Calculated properties

1. ZrTiN2 in C2/m: rev-vdW-DF2 calculated bandgap 0.00 eV
2. ordered PbS0.6Se0.4 in R-3m, rhombohedral, under uniaxial strain of -4.5% in the [0001] direction: HSE06 calculated bandgap 0.37 eV
3. ZrMo2AlN4 in P3m1, trigonal: HSE06 calculated bandgap 0.00 eV
4. YIn2AlN4 in Cmmm, orthorhombic: LDA calculated bandgap 0.64 eV
5. HgBe4SSe4 in R3m, rhombohedral: HSE12s calculated bandgap 1.61 eV
6. InGa3AlAs2Sb3 in Cm, monoclinic: HSE06 calculated bandgap 0.81 eV
7. ZrS2 in R-3m, rhombohedral: HSE06 calculated bandgap 1.58 eV [lab value: ZrS2 (P-3m1): band gap 1.82 eV]
8. InGaBP3 in P3m1, trigonal, [0001] axis strained by -3%, remaining dimensions unchanged: r2SCAN+D3(BJ) calculated bandgap 0.39 eV
9. FeNi3Al4 in P4/mmm, tetragonal, +1.2% equibiaxial strain in (100): HSE06 calculated bandgap 0.00 eV
10. Li2TlAlSe4 in I-4, tetragonal, -3% equibiaxial strain in (001): HSE06 calculated bandgap 2.30 eV
11. NiCo5 in P2/m, monoclinic, constrained to the NiCu5 lattice: HSE06 calculated bandgap 0.00 eV
12. CuAgZnSiSTe3 in P1, -1.6% biaxial strain in the (001) plane: r2SCAN+rVV10 calculated bandgap 0.62 eV
13. Rb2CdF2Cl2 in I4/mmm, tetragonal, at 1.5 GPa: DD-RSH-CAM+SOC calculated bandgap 8.06 eV
14. Li2Be2PAs in P-6m2, hexagonal: HSE06 calculated bandgap 1.93 eV
15. Ca4LaB3O10 in Cm, monoclinic, at 10 GPa: evGW0@r2SCAN calculated bandgap 7.39 eV
16. Ta3Mo2 in I4/mmm: HSEsol calculated bandgap 0.00 eV